Simulation summary

| crystal | space group | system | method | lowest optical phonon at the zone centre (negative if imaginary) [cm⁻¹] |
|---|---|---|---|---|
| ordered CdS0.6Te0.4 | I-4m2 | uniaxial ε_[001] = -2.25%, ε⊥ = 0 | DFT-r2SCAN | 26.04 |